DFT results

At the AM05 level, VAgSi2 (P4/mmm) shows a calculated band gap of 0.00 eV.
At the MACE-MPA-0 (machine-learned potential) level, rhombohedral Ge3 Mg1 S2 Se2 (R$\bar{3}$m, #166) shows a bulk modulus of 66 GPa.
According to OFR2, cubic Ni1 Pd1 Si1 Ti1 (F$\bar{4}$3m, #216) has a formation energy of -0.55 eV/atom.
According to DFT-LDA, cubic Al3 W1 (Pm$\bar{3}$m, #221) has a density of states within about 0.2 eV of the Fermi level of 0.771 states/eV per atom and a mean Fermi velocity of 4.101 10⁵ m/s.